First-principles data

r2SCAN run on amorphous gallium-zinc oxide (5:1 Ga:Zn), O atom (bonded to 2 Ga and 1 Zn; 3.10 Å from the defect) at an O vacancy with one H 3.9 Å away (charge -1; as H on metal; the missing O was bonded to 2 Ga and 2 Zn; the metals nearest to the vacant site are Ga at 1.4 Å, Ga at 1.7 Å, Ga at 2.1 Å, Ga at 3.0 Å and Ga at 3.6 Å) (remark: such values missed their lab check; a learned potential made the glass; metals trap two of the electrons) finished: oxygen-17 quadrupolar coupling C_Q = 5.93 MHz, asymmetry parameter of the nuclear quadrupole interaction = 0.52
LAK on r2SCAN geometries run on amorphous gallium-zinc oxide (2:1 Ga:Zn), O atom (bonded to 2 Ga and 1 Zn; 3.11 Å from the defect) at an O vacancy (charge +2; the missing O was bonded to 3 Ga; nearest metals Ga at 2.7 Å, Ga at 2.7 Å, Ga at 3.3 Å, Zn at 3.3 Å and Ga at 3.3 Å) (remark: such values missed their lab check; a learned potential made the glass) finished: oxygen-17 quadrupolar coupling C_Q = 5.26 MHz
HSE06 on r2SCAN geometries run on amorphous 3:2:1 indium-gallium-zinc oxide, O atom (bonded to 2 In, 1 Ga and 1 Zn; 2.65 Å from the defect) at interstitial H (charge -1; as H on metal; nearest metals In at 1.9 Å, In at 2.2 Å, In at 2.7 Å, In at 2.8 Å and Ga at 2.9 Å) (remark: such values missed their lab check; a learned potential made the glass; usually not the lowest form at this charge; the sign means little, as η is near 1) finished: oxygen-17 quadrupolar coupling C_Q = -1.44 MHz
r2SCAN run on amorphous 3:1:1 indium-gallium-zinc oxide, O atom (bonded to 2 In, 1 Ga and 1 Zn; 4.00 Å from the defect) at interstitial H (charge -1; as H on metal; nearest metals In at 1.9 Å, In at 2.0 Å, Zn at 2.7 Å, Ga at 2.9 Å and In at 3.4 Å) (remark: such values missed their lab check; a learned potential made the glass; usually not the lowest form at this charge) finished: oxygen-17 quadrupolar coupling C_Q = 2.69 MHz, asymmetry parameter of the nuclear quadrupole interaction = 0.70
r2SCAN run on amorphous gallium-zinc oxide (1:5 Ga:Zn), O atom (bonded to 4 Zn at 1.96 to 2.13 Å), melt-quench model no. 4, without defects (remark: such values missed their lab check; a learned potential made the glass) finished: oxygen-17 quadrupolar coupling C_Q = 2.20 MHz, asymmetry parameter of the nuclear quadrupole interaction = 0.83
HSE06 on r2SCAN geometries run on amorphous indium-zinc oxide (1:2 In:Zn), O atom (bonded to 1 In and 3 Zn; to 2 In and 2 Zn without the defect; 3.62 Å from the defect) at interstitial H (charge -1; as a hydroxyl; nearest metals In at 2.5 Å, In at 2.6 Å, In at 2.8 Å, In at 2.9 Å and In at 3.3 Å) (remark: such values missed their lab check; a learned potential made the glass; metals trap two of the electrons, and in HSE06 such forms are almost never as stable as charge +1; includes a lasting rearrangement of the glass) finished: oxygen-17 quadrupolar coupling C_Q = -2.34 MHz
LAK on r2SCAN geometries run on amorphous 1:4:1 indium-gallium-zinc oxide, O atom (bonded to 3 Ga; 2.85 Å from the defect) at an O vacancy holding two H (charge 0; as two H on metals; the missing O was bonded to 1 In, 1 Ga and 1 Zn; nearest metals Ga at 1.7 Å, Zn at 2.1 Å, In at 2.3 Å, Ga at 3.3 Å and Ga at 3.7 Å) (remark: such values missed their lab check; a learned potential made the glass) finished: oxygen-17 quadrupolar coupling C_Q = 4.28 MHz
HSE06 on r2SCAN geometries run on amorphous 2:3:1 indium-gallium-zinc oxide, O atom (bonded to 3 Ga at 1.83 to 1.95 Å), melt-quench model no. 8, without defects (remark: such values missed their lab check; a learned potential made the glass) finished: oxygen-17 quadrupolar coupling C_Q = 5.61 MHz
LAK on r2SCAN geometries run on amorphous In-Ga oxide (In:Ga = 1:1), O atom (bonded to 2 In and 1 Ga; to 2 In and 2 Ga without the defect; 1.69 Å from the defect) at an O vacancy (charge +2; the missing O was bonded to 2 In and 1 Ga; nearest metals In at 1.9 Å, In at 2.3 Å, Ga at 2.6 Å, Ga at 3.1 Å and In at 3.2 Å) (remark: such values missed their lab check; a learned potential made the glass) finished: oxygen-17 quadrupolar coupling C_Q = -1.59 MHz
HSE06 on r2SCAN geometries run on amorphous 2:1:3 indium-gallium-zinc oxide, O atom (bonded to 3 In and 1 Zn at 2.04 to 2.33 Å), melt-quench model no. 5, without defects (remark: such values missed their lab check; a learned potential made the glass) finished: oxygen-17 quadrupolar coupling C_Q = -3.97 MHz
HSE06 on r2SCAN geometries run on amorphous-phase InGaZnO4, O atom (neighbours Zn at 1.95 Å (which has 4 O), Zn at 1.98 Å (3 O), In at 2.08 Å (5 O), Zn at 2.23 Å (5 O); 2.74 Å from the defect) at an O vacancy with one H 4.2 Å away (charge -1; as H on metal; the missing O was bonded to 2 In, 1 Ga and 1 Zn; the metals nearest to the vacant site are In at 1.6 Å, In at 2.0 Å, Zn at 2.2 Å, Ga at 3.3 Å and Ga at 3.4 Å) (remark: such values missed their lab check; a learned potential made the glass; metals trap two of the electrons, and in HSE06 such forms are almost never as stable as charge +1) finished: oxygen-17 quadrupolar coupling C_Q = 2.34 MHz, asymmetry parameter of the nuclear quadrupole interaction = 0.78
HSE06 on r2SCAN geometries run on amorphous gallium-zinc oxide (1:1 Ga:Zn), O atom (bonded to 1 Ga and 2 Zn; 3.74 Å from the defect) at interstitial H (charge -1; as H on metal; nearest metals Ga at 1.5 Å, Zn at 2.1 Å, Ga at 2.7 Å, Zn at 2.9 Å and Ga at 3.1 Å) (remark: such values missed their lab check; a learned potential made the glass; usually not the lowest form at this charge; includes a lasting rearrangement of the glass) finished: oxygen-17 quadrupolar coupling C_Q = 5.23 MHz
HSE06 on r2SCAN geometries run on amorphous indium-zinc oxide (5:1 In:Zn), O atom (bonded to 4 In at 2.13 to 2.23 Å), melt-quench model no. 7, without defects (remark: such values missed their lab check; a learned potential made the glass; the sign means little, as η is near 1) finished: oxygen-17 quadrupolar coupling C_Q = 2.24 MHz
r2SCAN run on amorphous 2:1:1 indium-gallium-zinc oxide, O atom (bonded to 2 In and 2 Zn; 2.47 Å from the defect) at an O vacancy with one H 2.6 Å away (charge -1; as H on metal; the missing O was bonded to 1 In, 1 Ga and 2 Zn; the metals nearest to the vacant site are Ga at 1.6 Å, In at 1.7 Å, Zn at 2.2 Å, Zn at 2.3 Å and Zn at 3.6 Å) (remark: such values missed their lab check; a learned potential made the glass; metals trap two of the electrons, and in HSE06 such forms are almost never as stable as charge +1) finished: oxygen-17 quadrupolar coupling C_Q = 1.82 MHz, asymmetry parameter of the nuclear quadrupole interaction = 0.08
r2SCAN run on amorphous In-Zn oxide (In:Zn = 1:5), O atom (bonded to 1 In and 3 Zn; 3.39 Å from the defect) at an O vacancy with one H 2.3 Å away (charge -1; as H on metal; the missing O was bonded to 1 In and 4 Zn; the metals nearest to the vacant site are Zn at 1.5 Å, Zn at 1.7 Å, Zn at 2.0 Å, Zn at 2.4 Å and In at 2.4 Å) (remark: such values missed their lab check; a learned potential made the glass; it may ionize in a larger cell; metals trap two of the electrons, and in HSE06 such forms are almost never as stable as charge +1) finished: oxygen-17 quadrupolar coupling C_Q = 2.05 MHz, asymmetry parameter of the nuclear quadrupole interaction = 0.49
r2SCAN run on amorphous indium-gallium oxide (1:2 In:Ga), O atom (bonded to 2 In and 1 Ga; 3.95 Å from the defect) at interstitial H (charge -1; as a hydroxyl; nearest metals In at 2.5 Å, In at 2.5 Å, In at 2.5 Å, Ga at 2.9 Å and Ga at 3.1 Å) (remark: such values missed their lab check; a learned potential made the glass; metals trap two of the electrons, and in HSE06 such forms are almost never as stable as charge +1; includes a lasting rearrangement of the glass) finished: oxygen-17 quadrupolar coupling C_Q = 5.71 MHz, asymmetry parameter of the nuclear quadrupole interaction = 0.47
HSE06 on r2SCAN geometries run on amorphous Ga-Zn oxide (Ga:Zn = 1:2), O atom (bonded to 1 Ga and 2 Zn at 1.79 to 1.96 Å) (the lower in coupling of 2 such), defect-free, quenched sample 6 (remark: such values missed their lab check; a learned potential made the glass) finished: oxygen-17 quadrupolar coupling C_Q = 5.07 MHz
r2SCAN run on amorphous-phase In2O3, O atom (bonded to 3 In at 2.10 to 2.23 Å), melt-quench model no. 7, without defects (remark: such values missed their lab check; a learned potential made the glass) finished: oxygen-17 quadrupolar coupling C_Q = 5.11 MHz, asymmetry parameter of the nuclear quadrupole interaction = 0.83
r2SCAN run on amorphous In-Ga oxide (In:Ga = 3:1), O atom (bonded to 3 In and 1 Ga; 2.92 Å from the defect) at an O vacancy (charge +2; the missing O was bonded to 3 In and 1 Ga; nearest metals In at 2.1 Å, Ga at 2.4 Å, In at 2.5 Å, In at 2.7 Å and Ga at 3.3 Å) (remark: such values missed their lab check; a learned potential made the glass) finished: oxygen-17 quadrupolar coupling C_Q = 1.88 MHz, asymmetry parameter of the nuclear quadrupole interaction = 0.46
LAK on r2SCAN geometries run on amorphous In-Ga-Zn oxide (In:Ga:Zn = 1:2:1), O atom (bonded to 1 In, 2 Ga and 1 Zn; 3.87 Å from the defect) at an O vacancy with one H 2.4 Å away (charge -1; as H on metal; the missing O was bonded to 3 Ga; the metals nearest to the vacant site are Ga at 1.4 Å, Zn at 2.0 Å, Ga at 2.3 Å, Zn at 3.0 Å and Ga at 3.2 Å) (remark: such values missed their lab check; a learned potential made the glass; metals trap two of the electrons, and in HSE06 such forms are almost never as stable as charge +1) finished: oxygen-17 quadrupolar coupling C_Q = 2.53 MHz
LAK on r2SCAN geometries run on amorphous indium-gallium oxide (2:1 In:Ga), O atom (neighbours In at 2.08 Å (which has 5 O), In at 2.09 Å (5 O), In at 2.24 Å (6 O); 2.63 Å from the defect) at an O vacancy (charge +2; the missing O was bonded to 2 In and 1 Ga; nearest metals Ga at 2.1 Å, In at 2.3 Å, In at 2.4 Å, In at 3.4 Å and In at 3.6 Å) (remark: such values missed their lab check; a learned potential made the glass) finished: oxygen-17 quadrupolar coupling C_Q = 4.55 MHz, asymmetry parameter of the nuclear quadrupole interaction = 0.71
r2SCAN run on amorphous 5:1:6 indium-gallium-zinc oxide, O atom (bonded to 2 In and 1 Ga; 3.46 Å from the defect) at an O vacancy holding two H (charge 0; as one H on metal and a hydroxyl; the missing O was bonded to 2 In and 1 Ga; nearest metals Ga at 1.9 Å, In at 2.3 Å, In at 2.5 Å, Zn at 3.2 Å and Zn at 3.8 Å) (remark: such values missed their lab check; a learned potential made the glass; it may ionize in a larger cell) finished: oxygen-17 quadrupolar coupling C_Q = 5.74 MHz, asymmetry parameter of the nuclear quadrupole interaction = 0.07
r2SCAN run on amorphous 1:1:2 indium-gallium-zinc oxide, O atom (neighbours Zn at 1.96 Å (which has 4 O), Ga at 2.03 Å (5 O), In at 2.11 Å (6 O), In at 2.29 Å (5 O); 2.42 Å from the defect) at interstitial H (charge -1; as H on metal; nearest metals Ga at 1.7 Å, Zn at 2.2 Å, In at 2.2 Å, Zn at 2.8 Å and In at 3.1 Å) (remark: such values missed their lab check; a learned potential made the glass; usually not the lowest form at this charge; the sign means little, as η is near 1) finished: oxygen-17 quadrupolar coupling C_Q = 1.33 MHz, asymmetry parameter of the nuclear quadrupole interaction = 0.89
r2SCAN run on amorphous In-Ga-Zn oxide (In:Ga:Zn = 2:1:2), O atom (bonded to 2 In and 2 Zn; 3.01 Å from the defect) at an O vacancy (charge +2; the missing O was bonded to 1 In, 1 Ga and 2 Zn; nearest metals Ga at 2.1 Å, Zn at 2.4 Å, In at 2.6 Å, Zn at 2.8 Å and In at 3.1 Å) (remark: such values missed their lab check; a learned potential made the glass; includes a lasting rearrangement of the glass) finished: oxygen-17 quadrupolar coupling C_Q = 2.17 MHz, asymmetry parameter of the nuclear quadrupole interaction = 0.39